Cs3NaPt2(CN)8·3H2O(0 1 0) surface in C2/c, monoclinic, outermost layer Cs (out of CsH2), subsurface Pt2C8N6, 2 N, 2 H (out of CsH2) and 4 H, from the bulk band edges / HSE06 / E_vac − E_CBM 3.27 eV
BaO24P6Ti4(10-14) surface in R-3, rhombohedral, outermost layer Ti2O4, subsurface O, from the bulk band edges / HSE06 / E_vac − E_CBM 4.09 eV
As2Ba3P4Sr3(11-20) surface in P-62m, hexagonal, outermost layer a half layer of Sr, subsurface 2 Sr, from the bulk band edges / r2SCAN+rVV10 / E_vac − E_CBM 1.65 eV
ordered Sc2Se0.5S2.5(2 0 1) surface in C2/m, monoclinic, outermost layer a half layer of Se, subsurface S, from the bulk band edges / r²SCAN / E_vac − E_CBM 5.90 eV
Ba2FeS5Sb(0 1 1) surface in Pnma, orthorhombic, outermost layer BaS, subsurface SbS2, from the bulk band edges / HSE06 / E_vac − E_CBM 2.75 eV
Ba3Sb2O in Pbam, (010) surface, ending in Ba over O, from the bulk band edges / HSE06 / E_vac − E_CBM 0.98 eV
zinc titanium nitride(1 0 1) surface in I-42d, tetragonal, outermost layer a half layer of N, subsurface Zn, from the bulk band edges / r²SCAN / E_vac − E_CBM 4.23 eV
ordered W0.25Mo0.75Se2(0001) surface in P-6m2, hexagonal, outermost layer Se, subsurface W, from the bulk band edges / HSE06 / E_vac − E_CBM 3.91 eV